Computed values

compound, space group, system, theory, remark, result
Ti2AlN, P63/mmc, "slip by 1/3[11-20] on (0001), between atomic planes 2.24 Å apart", PBEsol on r2SCAN geometries, not checked against measurements, unstable stacking fault energy (also relaxed sideways) 899 mJ/m²
CdS (cadmium sulfide), "P63mc, #186", "shear displacement of 1/3[1-100] across the (0001) slip plane, glide-set plane, 2% in-plane biaxial tension", PBEsol on r2SCAN geometries, not checked against measurements, unstable stacking fault energy (relaxed only along the normal) 596 mJ/m²; fault energy after the whole slip (relaxed only along the normal) 16.9 mJ/m²
Ga2O3 (gallium oxide), "C2/m, #12", "[010](001) slip, sheared between atomic layers spaced 0.72 Å, unit-cell edges in the order b < c < a", DFT (r2SCAN), not checked against measurements, unstable stacking fault energy (also relaxed sideways) 520 mJ/m²; fraction of the slip at the energy's maximum (also relaxed sideways) 0.5
CdSe (cadmium selenide), "F-43m, #216", "shear displacement of 1/2[1-10] across the (111) slip plane, on the shuffle plane", PBEsol on r2SCAN geometries, not checked against measurements, unstable stacking fault energy (relaxed only along the normal) 472 mJ/m²
TaP (tantalum phosphide), "I41md, #109", "[1-10](001) slip, interplanar spacing 1.90 Å at the slip plane", DFT (r2SCAN), not checked against measurements, unstable stacking fault energy (relaxed only along the normal) 1891 mJ/m²; fraction of the slip at the energy's maximum (relaxed only along the normal) 0.25; greatest restoring stress (relaxed only along the normal) 25.25 GPa
Y, P63/mmc, slip by 1/3[2-1-10] on (0001), LDA on r2SCAN geometries, not checked against measurements, unstable stacking fault energy (also relaxed sideways) 150 mJ/m²
TiSi2 (titanium disilicide), "Cmcm, #63", "[10-1](010) slip, cut between adjacent atomic planes with a spacing of 1.58 Å, lattice constants ordered as a < c < b", LDA on r2SCAN geometries, not checked against measurements, unstable stacking fault energy (also relaxed sideways) 1802 mJ/m²
SiC (silicon carbide), "F-43m, #216", "shear displacement of 1/2[1-10] across the (111) slip plane, shuffle-type slip, both in-plane axes elongated by 2%", HSE06 on r2SCAN geometries, not checked against measurements, unstable stacking fault energy (relaxed only along the normal) 4293 mJ/m²
BeO (beryllium oxide), "P63mc, #186", "shear displacement of 1/3[-12-10] across the (10-10) slip plane, 1.54 Å between the planes across the cut, both in-plane directions elongated by 2%", PBEsol on r2SCAN geometries, not checked against measurements, unstable stacking fault energy (relaxed only along the normal) 2643 mJ/m²
ZnS (zinc sulfide), "F-43m, #216", "shear displacement of 1/6[11-2] across the (111) slip plane, glide set, εzz = −3% with z normal to the slip plane, energies as enthalpies at the resulting constant σzz", DFT (r2SCAN), not checked against measurements, unstable stacking fault energy (relaxed only along the normal) 896 mJ/m²; fraction of the slip at the energy's maximum (relaxed only along the normal) 0.5; greatest restoring stress (relaxed only along the normal) 13.52 GPa; fault energy after the whole slip (relaxed only along the normal) 22.0 mJ/m²
RuAl (ruthenium aluminide), "Pm-3m, #221", shear displacement of 1/2[1-11] across the (110) slip plane, LDA on r2SCAN geometries, not checked against measurements, unstable stacking fault energy (also relaxed sideways) 1030 mJ/m²
Ag3Sn, Pmmn, "slip by [100] on (010), between atomic planes 2.40 Å apart, axes b < c < a", LDA on r2SCAN geometries, not checked against measurements, unstable stacking fault energy (also relaxed sideways) 290 mJ/m²
AlN (aluminum nitride), "P63mc, #186", "shear displacement of 1/3[2-1-10] across the (0001) slip plane, on the shuffle plane", LDA on r2SCAN geometries, not checked against measurements, unstable stacking fault energy (also relaxed sideways) 2572 mJ/m²
C (carbon), "Fd-3m, #227", "shear displacement of 1/2[1-10] across the (111) slip plane, shuffle set, 2% biaxial compressive strain in the slip plane", HSE06 on r2SCAN geometries, not checked against measurements, unstable stacking fault energy (relaxed only along the normal) 10374 mJ/m²
InP, F-43m, "slip by 1/2[1-10] on (111), in the shuffle set, under 2% compressive biaxial strain in the plane", PBEsol on r2SCAN geometries, not checked against measurements, unstable stacking fault energy (relaxed only along the normal) 834 mJ/m²
intermetallic CuBe, "Pm-3m, #221", [001](110) slip, PBEsol on r2SCAN geometries, not checked against measurements, unstable stacking fault energy (relaxed only along the normal) 1219 mJ/m²